Simulation summary

r²SCAN run on W2Ni5Pt5 in C2/m finished: ρλ along the worst axis = 21.8 ×10⁻¹⁶ Ω m²
r²SCAN run on MgPd6Au5 in Cmmm, No. 65 finished: ρλ along the worst axis = 16.0 ×10⁻¹⁶ Ω m²
r²SCAN run on CuCo2Se4 in C2/m, No. 12 finished: ρλ along the worst axis = 44.2 ×10⁻¹⁶ Ω m²
r²SCAN run on BaCaAuSi3 in Fmmm, No. 69 finished: ρλ along the worst axis = 127 ×10⁻¹⁶ Ω m²
r²SCAN run on Ba3Ag2In9 in Immm, No. 71 finished: ρλ along the worst axis = 49.3 ×10⁻¹⁶ Ω m²
r²SCAN run on Sc2NbZn6 in P6/mmm finished: ρλ along the worst axis = 22.2 ×10⁻¹⁶ Ω m²
r²SCAN run on Co3NiAl4 in P4/mmm finished: ρλ along the worst axis = 17.4 ×10⁻¹⁶ Ω m²
r²SCAN run on Pd5Cu6Zn in Immm finished: ρλ along the worst axis = 13.6 ×10⁻¹⁶ Ω m²
r²SCAN run on BaMn3As3 in P63/m, No. 176 finished: ρλ along the worst axis = 448 ×10⁻¹⁶ Ω m²
r²SCAN run on Zr5Al in P-62m, No. 189 finished: ρλ along the worst axis = 23.7 ×10⁻¹⁶ Ω m²
r²SCAN run on Sr2Pt3CuZn4 in P-4m2, No. 115 finished: ρλ along the worst axis = 27.2 ×10⁻¹⁶ Ω m²
r²SCAN run on Hf2TiRu3 in P4/mmm finished: ρλ along the worst axis = 21.5 ×10⁻¹⁶ Ω m²
r²SCAN run on SrMg3Cu in P21/m finished: ρλ along the worst axis = 20.7 ×10⁻¹⁶ Ω m²
r²SCAN run on Sc2CuGa3 in Fmmm, No. 69 finished: ρλ along the worst axis = 14.7 ×10⁻¹⁶ Ω m²
r²SCAN run on Y3Ag4In2 in C2/m, No. 12 finished: ρλ along the worst axis = 25.2 ×10⁻¹⁶ Ω m²
r²SCAN run on AgCoSe2 in C2/m, No. 12 finished: ρλ along the worst axis = 899 ×10⁻¹⁶ Ω m²
r²SCAN run on ZrGa2 in I41/amd, No. 141 finished: ρλ along the worst axis = 26.4 ×10⁻¹⁶ Ω m²
r²SCAN run on Sc3Ge7 in Cmmm finished: ρλ along the worst axis = 31.3 ×10⁻¹⁶ Ω m²
r2SCAN+rVV10 run on Ba2In3Bi2 in C2/m, No. 12 finished: ρλ along the worst axis = 60.6 ×10⁻¹⁶ Ω m²
r²SCAN run on LaMg2PtIn in I4mm, No. 107 finished: ρλ along the worst axis = 26.1 ×10⁻¹⁶ Ω m²
r²SCAN run on CaYNi2Al4 in Amm2, No. 38 finished: ρλ along the worst axis = 19.4 ×10⁻¹⁶ Ω m²
r²SCAN run on Sr2Mg5Ga3 in Cmc21, No. 36 finished: ρλ along the worst axis = 96.3 ×10⁻¹⁶ Ω m²
r²SCAN run on La2IrPt3Sn4 in P-4m2, No. 115 finished: ρλ along the worst axis = 46.0 ×10⁻¹⁶ Ω m²
r²SCAN run on Ba5CaAu3 in P2/m, No. 10 finished: ρλ along the worst axis = 58.2 ×10⁻¹⁶ Ω m²